Simulation summary

[r²SCAN] aminated monoclinic HfO2(001), with 3.8 bridging NH2 and 3.8 bridging OH per nm², then modified (NH2 replaced by Br: 2.8 per nm²), recoil ejection of Br from the surface, Br sitting 0.15 Å below the top atom, 2-fold coordinated to substrate Hf, kicked straight out along the normal, lateral cell area 1.06 nm², 0 K (remark: not checked against measurements): ΔE for removal of neutral Br to infinity (all atoms frozen) = 4.93 eV
[r²SCAN+rVV10 on r²SCAN geometries] bare p(2×2) buckled-dimer (100) surface of germanium modified by adding 1.6 oxygen atoms per square nanometer, recoil ejection of Ge from the surface, outward normal kick, Ge site with 3 Ge-Ge and 2 Ge-O bonds to the surface, 0.82 Å down from the uppermost atom, 1.28 nm² surface cell at 0 K (remark: the same calculation in r2SCAN missed its lab check on differences between elements' cohesive energies): ΔE for removal of neutral Ge to infinity (all atoms frozen) = 8.02 eV
[r²SCAN+rVV10 on r²SCAN geometries] hydroxylated α-Al2O3(0001), with 15.3 bridging OH per nm², then modified (OH replaced by Cl: 15.3 per nm²), recoil ejection of Al2Cl5 from the surface, kick along the outward normal to the group Al2Cl5 as a whole, which has 2 Al-Cl bonds to the surface and whose Al lies 1.71 Å below the highest atom, 1.37 nm² cell at 0 K (remark: not checked against measurements): ΔE for removal of neutral Al2Cl5 to infinity (all atoms frozen) = 5.31 eV
[r²SCAN] (110) face of silicon with every top atom singly terminated by hydrogen and a subsequent HCl loading of 4.8 nm⁻², recoil ejection of SiHCl2 from the surface, SiHCl2 recoiling as a unit along the outward normal, bound to the surface by 1 Si–Si bond, its Si initially 1.91 Å below the uppermost atom, 1.25 nm² supercell at 0 K (remark: this method missed its lab check on differences between elements' cohesive energies): ΔE for removal of neutral SiHCl2 to infinity (all atoms frozen) = 2.88 eV